Computed values

| Crystal | Functional | Remark | Result |
|---|---|---|---|
| Ti adatom at a close-packed V(110) step | RPBE | the same calculation in r2SCAN+rVV10 missed its lab check on barriers | upper-terrace diffusion barrier (hopping) 0.089 eV; step-edge diffusion barrier (hopping along the step's foot) 0.198 eV; Ea for step descent by hopping (initial state at the upper step edge) 1.122 eV; Schwoebel barrier for hopping over the step edge (descent saddle less terrace saddle) 1.203 eV; step-down diffusion barrier via atomic exchange, relative to the upper-edge site 0.341 eV; Ehrlich–Schwöbel barrier via atomic exchange (saddle-point energy at the step minus that on the terrace) 0.422 eV |
| Ni adatom at a close-packed Al(100) step | PBEsol | the same calculation in r2SCAN+rVV10 missed its lab check on barriers; the adatom is metastable, as it's lower once it enters or rearranges the surface; it may sink or react before it hops | upper-terrace diffusion barrier (hopping) 1.804 eV; step-edge diffusion barrier (hopping along the step's foot) 0.886 eV; Ea for step descent by hopping (initial state at the upper step edge) 0.741 eV; Schwoebel barrier for hopping over the step edge (descent saddle less terrace saddle) -0.998 eV; step-down diffusion barrier via atomic exchange, relative to the upper-edge site 0.478 eV; Ehrlich–Schwöbel barrier via atomic exchange (saddle-point energy at the step minus that on the terrace) -1.261 eV |
| single Ti atom adsorbed at the B step edge (triangular microfacet) of Pt(111) | RPBE | the same calculation in r2SCAN+rVV10 missed its lab check on barriers; the adatom is metastable, as it's lower once it enters or rearranges the surface | upper-terrace diffusion barrier (hopping) 0.211 eV; Schwoebel barrier for hopping over the step edge (descent saddle less terrace saddle) 0.658 eV |
| Ta adatom at a close-packed Nb(110) step | r2SCAN+rVV10 | this method missed its lab check on barriers; the program warned about an electronic state; the slab's magnetism may be an artefact | upper-terrace diffusion barrier (hopping) 0.353 eV; Schwoebel barrier for hopping over the step edge (descent saddle less terrace saddle) 1.327 eV; Ehrlich–Schwöbel barrier via atomic exchange (saddle-point energy at the step minus that on the terrace) -0.301 eV |
| lone Co adatom at a square-microfaceted A step on Zr(0001) | r2SCAN+rVV10 | this method missed its lab check on barriers; functionals disagree on its spin; the slab's magnetism may be an artefact | upper-terrace diffusion barrier (hopping) 0.229 eV; step-edge diffusion barrier (hopping along the step's foot) 0.833 eV; Ea for step descent by hopping (initial state at the upper step edge) 0.232 eV; Schwoebel barrier for hopping over the step edge (descent saddle less terrace saddle) -0.109 eV; step-down diffusion barrier via atomic exchange, relative to the upper-edge site 0.232 eV; Ehrlich–Schwöbel barrier via atomic exchange (saddle-point energy at the step minus that on the terrace) -0.109 eV |
| a single Ag adatom at a B step (with a triangular microfacet) of Re(0001) | RPBE | the same calculation in r2SCAN+rVV10 missed its lab check on barriers | upper-terrace diffusion barrier (hopping) 0.071 eV; step-edge diffusion barrier (hopping along the step's foot) 0.327 eV; Ea for step descent by hopping (initial state at the upper step edge) 0.239 eV; Schwoebel barrier for hopping over the step edge (descent saddle less terrace saddle) 0.196 eV |
| Au adatom at a close-packed Ir(100) step | RPBE | the same calculation in r2SCAN+rVV10 missed its lab check on barriers | upper-terrace diffusion barrier (hopping) 0.452 eV; step-edge diffusion barrier (hopping along the step's foot) 0.320 eV; Ea for step descent by hopping (initial state at the upper step edge) 0.540 eV; Schwoebel barrier for hopping over the step edge (descent saddle less terrace saddle) 0.027 eV |